## wurtzite gallium mononitride (space group P6$_{3}$mc), lithium–arsenic defect pair (Li$_{\mathrm{i}}$–As$_{\mathrm{N}}$), lowest formation energy configuration for each q
DFT-HSE06 results
remark: not checked against measurements
variation in defect formation energy with Fermi level at the top of the valence band, charge state +1, isotropic volume change of -1.5%: 412 meV
variation in defect formation energy with Fermi level at the top of the valence band, charge state +1, isotropic volume change of +1.5%: -401 meV
formation enthalpy change of the defect in charge state +1 with -2% equibiaxial strain in the (001) plane, Fermi energy at the valence-band edge: 895 meV
formation enthalpy change of the defect in charge state +1 with +2% equibiaxial strain in the (001) plane, Fermi energy at the valence-band edge: -702 meV
formation energy at -1% strain under [100] uniaxial stress relative to the unstrained crystal, charge state +1, energetically most favourable orientation, Fermi level at the valence band maximum: 181 meV
formation energy at +1% strain under [100] uniaxial stress relative to the unstrained crystal, charge state +1, energetically most favourable orientation, Fermi level at the valence band maximum: -113 meV

## amorphous In-Ga-Zn oxide (In:Ga:Zn = 4:1:1), O atom (bonded to 3 In; 3.80 Å from the defect) at an O vacancy (charge 0; the missing O was bonded to 4 In; nearest metals In at 1.8 Å, In at 2.0 Å, In at 2.4 Å, In at 2.7 Å and In at 3.6 Å)
DFT-r2SCAN results
remark: such values missed their lab check; a learned potential made the glass; it may ionize in a larger cell
C_Q (e²qQ/h) of ¹⁷O: 5.80 MHz
η (EFG): 0.16

## bare Re(0001), ordered monolayer of the amine C6H7N (R-NH2 → RNH2*, R = phenyl), 3.81 molecules per nm², 2 per cell
r²SCAN+rVV10 on rev-vdW-DF2 geometries results
remark: not checked against measurements
bare-surface work function Φ$_{0}$: 5.18 eV

## baddeleyite-type hafnium(IV) oxide, strontium–sulfur defect pair (Sr$_{\mathrm{Hf}}$–S$_{\mathrm{O}}$), lowest formation energy configuration for each q
DD-r²SCAN results
remark: its two charges lie on unlike sites or axes; not checked against measurements
(2+/0) level relative to the valence band maximum: 2.44 eV
∂(ε(+2/0) − E$_{VBM}$)/∂P: -9 meV/GPa
rate of change with pressure of E$_{C}$ − E$_{T}$ for the (+2/0) level: 17 meV/GPa

## amorphous Ga-Zn-O with Ga:Zn = 1:2, O atom (bonded to 1 Ga and 3 Zn; 2.84 Å from the defect) at an O vacancy holding one H (charge -1; as H on metal; the missing O was bonded to 1 Ga and 3 Zn; nearest metals Zn at 1.8 Å, Zn at 1.9 Å, Zn at 1.9 Å, Ga at 2.3 Å and Zn at 3.2 Å)
HSE06 on r²SCAN geometries results
remark: such values missed their lab check; a learned potential made the glass; metals trap two of the electrons, and in HSE06 such forms are almost never as stable as charge +1
C_Q (e²qQ/h) of ¹⁷O: 3.53 MHz

## acac* → CH$_{3}$C(O)CHC(CH$_{2}$)O* + H* on the Ir(100) surface, acac: acetylacetonate
optB88-vdW//rev-vdW-DF2 results
remark: not checked against measurements
ΔE of reaction with adsorbates at infinite separation: -0.48 eV

## SiCl$_{4}$* → SiCl$_{3}$* + Cl* on the Si-terminated tetragonal MoSi$_{2}$(112) surface with 1.8 C$_{6}$H$_{6}$/nm² preadsorbed, 1.65 nm² of surface per periodic cell
r²SCAN+rVV10//rev-vdW-DF2 results
remark: the same calculation in rev-vdW-DF2 missed its lab check on clean surfaces' barriers
activation barrier relative to the adsorbed reactant: 0.81 eV
E$_{TS}$ relative to the gas-phase reactant: 0.26 eV

## bare ZrN(100) following fluorine adsorption, 2.4 × 10¹⁴ cm⁻² F added, simulation cell with a 0.84 nm² cross-section parallel to the surface
r²SCAN+rVV10 results
number of broken back bonds per cell: 0

## bare α-quartz SiO2(0001), closed by siloxane bridges, band of the umbrella of CH3 bonded to N (mixed with the antisymmetric deformation of CH3 bonded to N; 2 modes per cell) at the reacting site after the step SiMe3(NMe2) → SiMe3* + NMe2*, 1.4 nm² cell
r²SCAN+rVV10 results
remark: such values missed their lab check in r2SCAN+rVV10; the product may have lower forms
intensity-weighted ⟨ν̃_harm⟩: 1459 1/cm
ω$_{harm}$ (D in place of H): 1121 1/cm

## Si$_{3}$N$_{4}$(0001) (β phase, NH$_{2}$: 6.0 nm⁻², NH: 6.0 nm⁻²), N atom (in a molecule with no bond to the surface; bonded to 2 C and Hf; accepting an H bond from N; one of 4 alike) of intact adsorbed Hf(NMe2)4, adsorption density 0.67 nm⁻²
r²SCAN+rVV10 results
length of the N–C bond: 1.45 Å
length of the N–Hf bond: 2.04 Å
acceptor···H separation in the H bond accepted from N–H: 2.34 Å
height above the topmost non-hydrogen atom of the adsorbate-free surface: 3.0 Å

## rhombohedral BaTiO3 (space group R3m), Ru on Ti's site
DFT-HSE06 results
zero-phonon line (ZPL) for electron capture at q = +1: 2.12 eV
lattice reorganization energy λ (e⁻ capture, initial q = +1): 0.90 eV
average vibrational quantum for electron capture by a centre of charge +1: 72 meV
lower-bound Huang-Rhys factor for capture of an electron by the defect with charge +1: 12.4
classical electron capture barrier ΔE$_{b}$ (initial charge +1): 0.41 eV
emission peak energy for radiative electron capture in charge state +1: 1.22 eV

## Si$_{0.5}$Ge$_{0.5}$(100)-(2×1) with the dangling bond of every dimer atom saturated by one H, C atom (in C7H7O; bonded to H and 2 C; one of 5 alike) of reacted benzaldehyde (turned into C7H7O (with H from the slab, on Si)), adsorption density 0.82 nm⁻²
PBEsol ΔSCF on r²SCAN+rVV10 geometries results
remark: not checked against measurements; one random arrangement of the alloy; other products may be lower
core-level C 1s binding-energy shift (relative to C bonded to H and 2 C in gaseous benzaldehyde, a mean over 5 such atoms): -1.56 eV

## rutile titanium(IV) oxide, molybdenum-for-titanium substitution, charge +1, spin 1/2, about Cs symmetry, nucleus: O with 3 Ti at 1.95 Å, 5.44 Å from the atom with the most spin, mean of 2 alike
DFT-HSE06 results
remark: its structure isn't quite that of the measured centre
smallest-magnitude principal value of the ¹⁷O hyperfine tensor: -1.88 MHz
intermediate-magnitude principal value of the ¹⁷O hyperfine tensor: -1.92 MHz
largest-magnitude principal value of the ¹⁷O hyperfine tensor: -2.03 MHz
core spin-polarisation contribution to A$_{iso}$(¹⁷O): -0.11 MHz

## bare NiSi (010) substrate (Pnma axes, b < a, c), C atom (bonded to H and 2 C, and to Si of the surface) of intact adsorbed pyrrole, adsorption density 0.89 nm⁻²
r²SCAN ΔSCF on r²SCAN+rVV10 geometries results
remark: not checked against measurements; the thin slab distorts; the surface is metastable, as it has a lower form
core-level C 1s binding-energy shift (relative to C bonded to H and 2 C in gaseous pyrrole, after adding the adsorbate-free surface's work function): -0.65 eV
initial-state part of the C 1s shift (relative to C bonded to H and 2 C in gaseous pyrrole, after adding the adsorbate-free surface's work function): 2.18 eV
final-state (screening) part of the C 1s shift (relative to C bonded to H and 2 C in gaseous pyrrole, after adding the adsorbate-free surface's work function): -2.83 eV

## bixbyite In2O3 (space group Ia-3), C on O's site next to Ti on In's site, charge +1, on the In site with 6 O at 2.13 to 2.23 Å, atom: O with 1 C at 1.53 Å, 1 Ti at 2.03 Å and 2 In at 2.40 to 2.42 Å, 1.5 Å from the defect
r²SCAN ΔSCF results
remark: such values missed their lab check
O 1s binding energy shift with respect to the pristine bulk: 1.52 eV
O 1s BE shift due to initial-state effects, relative to the perfect lattice: 1.60 eV
final-state contribution to the O 1s core-level shift relative to the perfect crystal: -0.08 eV

## free pair of neutral hafnium and mercury atoms, zero of energy at infinitely separated atoms, lowest electronic state obtained
scalar-relativistic MP2 results
remark: not checked against measurements; lacks spin-orbit coupling, which matters here
E$_{int}$ at R = 1.1 Å: 196.7 eV
E$_{int}$ at R = 1.2 Å: 126.2 eV
E$_{int}$ at R = 1.3 Å: 82.27 eV
E$_{int}$ at R = 1.4 Å: 54.29 eV
E$_{int}$ at R = 1.5 Å: 36.20 eV
E$_{int}$ at R = 1.6 Å: 24.35 eV

## baddeleyite (zirconium(IV) oxide), oxygen–silicon defect pair (O$_{\mathrm{i}}$–Si$_{\mathrm{Zr}}$), charge -1, spin 1/2, about C1 symmetry, nucleus: Zr with 7 O at 2.08 to 2.21 Å, 3.28 Å from the atom with the most spin
DFT-HSE06 results
remark: this charge is never the stable one
C$_{Q}$(⁹¹Zr): 32.8 MHz
quadrupole asymmetry parameter: 0.68
spin density integrated over the atom's Voronoi cell: -0.001 electrons
spin-up minus spin-down s occupation in the atom's PAW sphere: -0.001 electrons
atomic d spin population ρ$_{d}$ (PAW sphere): -0.002 electrons

## clean Ru(0001), band of the C-H stretch of CH2 bonded to C and two Ru (the lower in wavenumber of 2 such; 2 modes per cell) at the reacting site after the step Et* → CH2=CH2* + H* (earlier: Et is adsorbed alone), cell covering 1.0 square nanometres
r²SCAN+rVV10 results
remark: the product may have lower forms
avg. bond length (stretching bonds): 1.143 Å
Cartesian interatomic force constant along the bond: 19.4 eV/Å²

## orthorhombic antipolar ZrO$_{2}$ (space group No. 61, Pbca) containing strontium on 3.12% and niobium on 6.25% of its cation sites, fully relaxed, single Zr$_{29}$Nb$_{2}$SrO$_{64}$ SQS
HSE06 on r²SCAN+rVV10 geometries results
remark: not checked against measurements
calculated VBM–CBM gap (counting any defect levels): 4.62 eV

## B diffusion along the Σ17 (530)[001] symmetric tilt grain boundary in bcc Mo
DFT-r2SCAN results
remark: this method missed its lab check
E$_{m}$(B_i) along [001]: 2.58 eV
E$_{m}$(B_i) along [3$\bar{5}$0]: 2.70 eV

## aqueous reaction of the HF$_{2}$⁻ ion with HfF$_{3}$-NHHf(OH)$_{3}$ (a model cluster for the oxidised surface of hafnium nitride) that breaks the Hf–N bond, 3 added explicit waters, c(etchant) = 1 mol/L, via initial addition of the new group to the metal
ωB97M-V/SMD//B3LYP-D4 results
remark: this method missed its lab check; the change with temperature is unreliable; the metal has fewer neighbors than in many solids, so may react far more easily than its film; the metal may hold too few waters; ωB97M-V's barriers on metals are below measured ones; forms with a further bridge, which can be much lower, were left out
effective activation Gibbs energy at 80 °C (maximum rise above the lowest preceding minimum, reactants included): 66.2 kJ mol⁻¹
log10(k$_{Eyring}$/s⁻¹) per bond at 80 °C with 1 mol/L etchant: 3.1

## atomic N on the Si-terminated PtSi(011) surface, axes b < a < c, 1.3 N atoms/nm², most stable site
rev-vdW-DF2 results
remark: metastable, as a structure with a displaced host atom lies lower
maximum atomic displacement d$_{max}$ in the host: 0.41 Å
host-lattice strain energy: 0.44 eV

## sinoite (disilicon dinitride oxide), phosphorus–boron defect pair (P$_{\mathrm{Si}}$–B$_{\mathrm{Si}}$), charge -1, spin 1/2, about C1 symmetry, nucleus: Si with 1 O at 1.63 Å and 3 N at 1.71 to 1.73 Å, 4.65 Å from the atom with the most spin
PBEsol on HSE06 geometries results
remark: this charge is never the stable one
spin density integrated over the atom's Voronoi cell: 0.010 electrons

## amorphous multicomponent oxide with In, Ga and Zn cations in a mole ratio of 1:1:2, O atom (neighbours Zn at 1.90 Å (which has 3 O), Ga at 1.90 Å (4 O), Zn at 2.02 Å (4 O); 3.12 Å from the defect) at an O vacancy with one H 3.7 Å away (charge -1; as H on metal; the missing O was bonded to 2 Ga and 1 Zn; the metals nearest to the vacant site are Zn at 1.4 Å, In at 1.9 Å, Zn at 2.3 Å, Ga at 3.0 Å and Zn at 3.3 Å)
HSE06 on r²SCAN geometries results
remark: such values missed their lab check; a learned potential made the glass; metals trap two of the electrons, and in HSE06 such forms are almost never as stable as charge +1
C_Q (e²qQ/h) of ¹⁷O: 3.04 MHz
η (EFG): 0.46

## subsurface interstitial H under the Si-terminated C49-TiSi2(021) surface, axes a < c < b, the most weakly bound atom of an adsorbed layer of 9.8 H atoms/nm² (8 per cell), with the others left on the surface, most stable site up to 2.37 Å deep
RPBE on rescaled rev-vdW-DF2 geometries results
remark: the same calculation in rev-vdW-DF2 missed its lab check on pure metals; the real surface would probably be partly covered by its own adatoms; metastable, as a structure with another adatom moved lies lower
ΔE vs. H(ads): 1.07 eV

## a regular As-As bond with added H near the interface of Al2O3 on As-terminated GaAs(001), 1.0 Å into the GaAs from interface 1, the upper As-terminated (001) face of GaAs against Al2O3
TASK results
remark: one site in one model; one charge is only metastable; includes a wider rearrangement of the stack; the same calculation in HSE06 missed its lab check
energy of the +1/0 transition level relative to the valence-band edge of GaAs: -0.03 eV
energy of the +1/-1 transition level relative to the valence-band edge of GaAs: -0.03 eV

## WO$_{3}$ with an amorphous structure, reaction W-O + H2O → W-OH + H-O of one molecule with one W-O bond, for one representative 1.83 Å W–O bond, attacked W coordinated by 6 O, leaving O by 2 W, W–O–W angle 112°
rev-vdW-DF2 on r²SCAN+rVV10 geometries results
remark: barely checked against measurements; a learned potential made the glass; its cells are open ones, with large voids; probably about 0.2 eV too low, to judge by coupled cluster on molecules; the search is unsure in glasses with a metal; the attacked bond doesn't fully break
ΔE‡ (relative to the separated gas molecule and glass): 0.46 eV

## the reaction SiCl2I* → SiCl2* + I* on Si-terminated HfSi(210) (axes b < c < a)
r²SCAN+rVV10//rev-vdW-DF2 results
remark: not checked against measurements
ΔE of reaction with adsorbates at infinite separation: -0.19 eV

## Aurivillius-phase SrBi2Ta2O9 (space group Cmc21), Cr on Ta's site
G0W0 from r²SCAN + r²SCAN relaxation energies results
remark: less sure for a partly filled d or f shell; the host's gap is unsure; not converged with the cell's size; not checked against measurements
(1+/0) level relative to the valence band maximum: 1.23 eV

## low-density amorphous structure of InGaZnO$_{4}$ at 5.53 grams per cubic centimetre, O atom (bonded to 1 In and 2 Zn; 2.79 Å from the defect) at interstitial H (charge +1; as a hydroxyl; nearest metals Ga at 2.3 Å, Zn at 2.4 Å, Zn at 2.5 Å, Zn at 2.5 Å and Ga at 2.9 Å)
HSE06 on r²SCAN geometries results
remark: such values missed their lab check; a learned potential made the glass
C_Q (e²qQ/h) of ¹⁷O: 3.59 MHz

## tungsten(IV) sulfide, W PKA, 2H, bonded to 6 S, 150-atom periodic cell, 0 K, lattice optimised with r2SCAN+rVV10, PKA direction about 3° off the backward extension of a bond, 42° from the closest bond, 47° off the c axis, path 1.3 Å from the S atom lying 3.8 Å ahead
r²SCAN molecular dynamics results
greatest distance of the primary recoil atom from its original site for an initial kinetic energy of 6.91 eV: 0.92 Å
greatest distance of the primary recoil atom from its original site for an initial kinetic energy of 11.9 eV: 1.77 Å
greatest distance of the primary recoil atom from its original site for an initial kinetic energy of 14.3 eV: 2.04 Å
greatest distance of the primary recoil atom from its original site for an initial kinetic energy of 17.2 eV: 2.45 Å
greatest distance of the primary recoil atom from its original site for an initial kinetic energy of 18.8 eV: 2.96 Å
greatest distance of the primary recoil atom from its original site for an initial kinetic energy of 20.6 eV: 3.67 Å

## the aqueous cleavage of the Si-N bond of Si(CH3)(NH2)2-NHSiH3 (a cluster model of SiCN) by H3PO4 with H3O⁺, 3 further explicit waters, etchant at 1 mol/L, its parts already together, associative path
ωB97M-V/SMD//B3LYP-D4 results
remark: this method missed its lab check
product-complex free energy at 25 °C, referenced to the free reactants: -81.4 kJ mol⁻¹